DFT results

TiMoS3Se (P3m1), neutral Ti vacancy, 24-atom cell
functional: DFT-r2SCAN
remark: doubtful
density of states within about 0.4 eV of the Fermi energy: 0.084 states/eV per atom